First-principles data

1T-Te2W by DFT (LDA) (remark: doubtful: it includes the strain energy of another functional's geometry) -> energy relative to the Pmn21 structure 218.0 meV/atom
HGaO2 (P213) by DFT (LDA) (remark: doubtful: it includes the strain energy of another functional's geometry) -> energy relative to the Pmn21 structure 76.59 meV/atom
tetragonal Cu2S4SnZn (No. 82) by PBEsol+U+SOC (remark: doubtful: it includes the strain energy of another functional's geometry) -> energy relative to the Pmn21 structure -8.50 meV/atom
MgZnO2 (R-3m) by DFT-PBEsol (remark: doubtful: it includes the strain energy of another functional's geometry) -> energy relative to the Pmn21 structure -9.19 meV/atom